crystal; symmetry; method; remark; formation energy [eV/atom]
monoclinic K2GeBr4; C2/m; LDA; -; -1.51
monoclinic LuH2Se2Cl; P21/m; r²SCAN; -; -1.10
orthorhombic SrS3; Aea2; PBEsol; -; -1.09
Hg4SSeTe2; I-42m; PET-OMAD-S (machine-learned potential); -; -0.15
rhombohedral Ga4PAsSb2; R3m; PBEsol; -; -0.18
CaAgGa2Si; Imm2; rSCAN; doubtful: it includes the strain energy of another functional's geometry; -0.35
orthorhombic NbCu2TlS4; Ama2; HSE06; -; -0.75
trigonal Al3BN2As2; P3m1; r2SCAN+SOC; -; -0.61
hexagonal SnTi4MgC2; P-6m2; PET-OMat-S (machine-learned potential); -; -0.62
trigonal Sn2AgPd2; P-3m1; WC; -; -0.37
monoclinic ordered Sn0.5Ge0.5S2; Pc; r2SCAN+D3(BJ)-ATM; -; -0.47
cubic Ag3Pd; Pm-3m; vdW-DF3-opt2; -; -0.06
CsBeBr3; C2/m; PBEsol; -; -1.52
rhombohedral Al5N2PAs2; R3m; r²SCAN; -; -0.63
monoclinic In2CdCu2Se3S2; Cm; PBEsol; -; -0.47
InAl3P4; I-42m; PBEsol; -; -0.48
AlNbO4; F-43m; RPA@r2SCAN; -; -2.89
ZrCu2; Cmcm; LDA; doubtful: it includes the strain energy of another functional's geometry; -0.02
orthorhombic InBiSb2Te6; Imm2; PBEsol; -; -0.09
YScN2; Pmmn; r²SCAN; -; -2.07
trigonal KCsAsH; P3m1; BEEF-vdW; -; -0.31
rhombohedral SnMo3Ti3Ge; R3; HSE06; doubtful: it includes the strain energy of another functional's geometry; -0.31
cubic PbCdNa2; F-43m; r2SCAN+rVV10; -; -0.22
cubic PdYLiSi; F-43m; BEEF-vdW; -; -0.66